hydroxylated (-111) surface of monoclinic ZrO$_2$ with 4.5 bridging OH groups per nm², band of the Hf-O stretch of O bonded to Hf and Zr (one mode per cell) at the reacting site before the step O-H* + O-HfCl3* → (O)2HfCl2* + HCl (earlier: HfCl4 binds at O-H and loses Cl as HCl), A$_{cell}$ = 1.3 nm²; rev-vdW-DF2 (remark: such values missed their lab check in r2SCAN+rVV10); harmonic wavenumber: 720 cm-1
the reaction N2H4* → NH2NH* + H* on Ir(111) precovered with 2.9 PF3 per nm², 1.03 nm² cell; r2SCAN+rVV10//rev-vdW-DF2 (remark: the same calculation in rev-vdW-DF2 missed its lab check on clean surfaces' barriers); activation barrier from the adsorbed reactant: 0.83 eV; reverse activation barrier from the separately adsorbed products: 1.12 eV; energy of the transition state less that on the clean surface, both relative to the gas: 0.08 eV